Computed values

Compound & Space group & Functional & Remark & Formation energy referenced to the P$\bar{3}$1m phases of IrCoPbO$_{6}$ and IrCoGeO$_{6}$ [meV per atom] \\
\hline
Ir$_{2}$Co$_{2}$PbGeO$_{12}$ & P31m & MS1 & doubtful: it includes the strain energy of another functional's geometry & -4.054 \\